Computed values

Formula	Space group	Case	Functional	Remark	Result
the gas-phase dissociation CFCl2 → CFCl + Cl	-	-	CCSD(T)//ωB97X-D3(BJ)	not checked against measurements	BDE at 0 K 2.43 eV
YCu2Ge2	I4/mmm, No. 139	r2SCAN-relaxed structure	HSE06	-	ρ₀λ product along a (constant mean free path approximation) 18.7 ×10⁻¹⁶ Ω m²; ρλ along the c axis at constant λ 18.2 ×10⁻¹⁶ Ω m²; product of bulk resistivity and electron mean free path ρ_0λ (constant λ, conductivity averaged over directions) 18.5 ×10⁻¹⁶ Ω m²
amorphous mixed oxide of indium, gallium and zinc in the atomic proportions 1:1:4	-	O atom (bonded to 1 Ga and 2 Zn; 3.74 Å from the defect) at interstitial H (charge +1; as a hydroxyl; nearest metals Ga at 2.5 Å, Zn at 2.5 Å, Zn at 2.6 Å, Zn at 2.7 Å and In at 2.8 Å)	HSE06 on r2SCAN geometries	such values missed their lab check; a learned potential made the glass	C_Q(¹⁷O) 5.23 MHz
Si(100)-(2×1) surface with one OH and one H per dimer and all OH groups aligned on one side of the row	-	reaction O-H* + SiMe3(NMe2) → O-SiMe3* + HNMe2 (SiMe3(NMe2) = (dimethylamino)trimethylsilane), A = 1.18 nm², P = 10 Pa	transition-state theory on ωB97M-V//r2SCAN+rVV10	r2SCAN+rVV10 missed its lab check on sticking probabilities	log10 of the net rate per site in s⁻¹ at 150 °C, for this reaction in the absence of competing ones -0.6; log10 of the net rate per site in s⁻¹ at 250 °C, for this reaction in the absence of competing ones -1.0; log10 of the net rate per site in s⁻¹ at 350 °C, for this reaction in the absence of competing ones -1.2; log10 of the net rate per site in s⁻¹ at 450 °C, for this reaction in the absence of competing ones -1.4
CuAl2	I4/mcm	C-O pair (interstitial C and interstitial O), θ phase structure, 96-site supercell, 3.50 Å apart, sharing 1 host neighbour, C beside 5 Al, O beside 4 Al	RPBE on rescaled r2SCAN geometries	not checked against measurements	E_b (positive if bound) 0.086 eV
(010)-oriented NiSi (Pnma axes, b shortest) with 0.9 hydrogen atoms per square nanometer adsorbed on its previously bare surface	-	1.13 nm² surface cell	r2SCAN+rVV10	the starting surface has a lower form	broken back-bond count per simulation cell 0.0
one Ni atom on free-standing graphene with a six-atom hole (one ring) whose 6 rim atoms are replaced by N	-	-	HSE06+rVV10 on r2SCAN+rVV10 geometries	the same calculation in r2SCAN+rVV10 missed its lab check	E_ads at the most favorable site, referenced to the isolated atom, positive for binding 4.12 eV; ΔE_min (ref. adatom on pristine sheet) -3.55 eV
dissociation of adsorbed CH3N(CH3)CH2C(CH2)O into adsorbed CH3N(CH3)CHC(CH2)O and an adsorbed H atom on Ni-terminated δ-Ni2Si(100) (axes b < a < c)	-	-	r2SCAN+rVV10//rev-vdW-DF2	not checked against measurements	energy change of the surface reaction, each species adsorbed on its own 0.44 eV
N-adatom 2×2 surface of GaN(0001), covered with H	-	reaction GeH4(g) + H* → GeH3* + H2(g) (exchange with a surface group; the molecule's H atom bonds to the surface group's H atom, and the rest of the molecule stays on the surface) at a surface N adatom, 1.05 nm² surface cell	RPBE//r2SCAN+rVV10	not checked against measurements	E_a from the adsorbed state 1.72 eV; apparent barrier referenced to separated reactants 1.97 eV; reverse barrier from an intermediate 2.36 eV; overall energy barrier including desorption (largest rise from any state to a later one) 1.97 eV
isolated Xe⁰–Au⁰ atom pair	-	lowest electronic state found, relative to the separated-atom limit	scalar-relativistic ωB97M-V	not checked against measurements	V(r = 0.9 Å) 565.8 eV; V(r = 1 Å) 358.6 eV; V(r = 1.1 Å) 228.7 eV; V(r = 1.2 Å) 147.2 eV; V(r = 1.3 Å) 95.76 eV; V(r = 1.4 Å) 62.83 eV
clean β-Si3N4(0001) slab	-	surface Si atom (bonded to 3 N, and to O of the adsorbate; 0.2 Å below the adsorbate-free surface's top heavy atom) beside reacted H2O (split into OH (on Si) and H (on N)), coverage = 0.67/nm2	r2SCAN ΔSCF on r2SCAN+rVV10 geometries	its lab check passed, but had no case like this; the surface is metastable, as it has a lower form; other products may be lower	Si 2p3/2 BE (vs. E_vac of the adsorbate-free surface, one-point calibration to experiment) 107.22 eV; XPS chemical shift of Si 2p3/2 from the substrate component 0.41 eV; Si 2p3/2 CLS in the initial-state approximation, relative to the substrate peak 0.04 eV; final-state component of the Si 2p3/2 CLS (referenced to the substrate line) 0.37 eV
aqueous C4H4O6²⁻	-	singlet, protonated at alcohol O ×2; ligand, in any protonation state: L-tartrate	B3LYP-D4/C-PCM with 12 explicit outer waters	-	mean H-bond count with outer waters (solute as donor) 0.0; avg. no. of H-bonds accepted from outer H₂O 9.3
Ti(CH3NCH2)(N(CH3)2)Cl2 adsorbed on Si/Ti-terminated C54-TiSi2(131) (axes a < b < c)	-	-	r2SCAN+rVV10//rev-vdW-DF2	the same calculation in rev-vdW-DF2 missed its lab check	formation energy with Ti(s), CH4(g), NH3(g), HCl(g) and H2(g) as reference species -3.03 eV
ZrF4(100) in the β phase	-	ligand transfer F* + SiCl2(CH3)2 → Cl* + SiFCl(CH3)2, which hands Cl to a top Zr atom (originally bonded to 6 F), 1.54 nm² surface cell	rev-vdW-DF2//r2SCAN+rVV10	r2SCAN+rVV10 missed its lab check on barriers	E_a from the adsorbed state 0.97 eV; energy of the TS referenced to the separated reactants 0.30 eV; reverse barrier from the adsorbed products 0.91 eV; overall barrier including desorption (largest rise from any state to a later one) 0.97 eV
baddeleyite (ZrO2)	-	C substitutional on O, charge +2, spin 1, on the O site with 3 Zr at a mean 2.09 Å, about C1 symmetry, nucleus: Zr with 6 O at 2.03 to 2.19 Å and 1 C at 2.40 Å, 2.4 Å from the atom with the most spin	DD-PBE0 on HSE06 geometries	this charge is never the stable one; the ground state is unsure	C_Q(⁹¹Zr) 38.6 MHz; spin-up minus spin-down electron count in the atom's Voronoi cell 0.086 electrons
amorphous mixed oxide of indium, gallium and zinc in the atomic proportions 3:1:2	-	O atom (neighbours Ga at 1.82 Å (which has 4 O), In at 2.12 Å (5 O), In at 2.20 Å (6 O); 3.98 Å from the defect) at interstitial H (charge -1; as H on metal; nearest metals In at 1.8 Å, In at 2.0 Å, In at 2.8 Å, In at 3.0 Å and In at 3.4 Å)	r2SCAN	not checked against measurements; a learned potential made the glass; usually not the lowest form at this charge; includes a lasting rearrangement of the glass; without the cell's charged background, about 0.2 eV higher per unit of positive charge; with the core hole its sign may differ	initial-state O 1s core-level shift (CLS) from the mean O binding energy in the defect-free film -0.12 eV; O 1s binding energy shift in the initial-state approximation, relative to the same atom without the defect -0.62 eV